Computed values

1. C20 Ge1 Si19(010) slab (Pm): DD-RSH-CAM, as a correction to r²SCAN+rVV10 ionisation energy by DD-RSH-CAM 6.27 eV, electron affinity by DD-RSH-CAM 2.99 eV